| crystal | symmetry | method | lowest optical phonon frequency at Γ (imaginary shown as negative) [cm^-1] |
|---|---|---|---|
| Hg3S2Se | C2/c | PET-OMat-S (machine-learned potential) | 14.78 |